compound & case & functional & normal stress (at 0% strain) [GPa] & normal stress (at 3% strain) [GPa] & normal stress (at 6% strain) [GPa] & normal stress (at 9% strain) [GPa] & normal stress (at 12% strain) [GPa] & normal stress (at 15% strain) [GPa] \\
\hline
a perfect crystal of bcc Mo & pulled normal to (321) at 0 K with the lateral lattice held and no shear, in its smallest cell, which allows no slip, tension positive & DFT (PBEsol) & -0.2 & 11.8 & 21.1 & 28.2 & 33.8 & 37.8 \\
Te replacing Cu at the Σ5 [001](310) symmetrical tilt boundary of fcc Cu & one Te atom per 0.20 nm² of boundary, pulled along its normal at 0 K with the lateral lattice held, 40-site bicrystal 3.6 Å across at its narrowest with boundaries 12 Å apart, strain counted from the clean bicrystal's length, tension positive & r2SCAN meta-GGA & -7.1 & -1.5 & 3.2 & 7.1 & 9.1 & 10.2 \\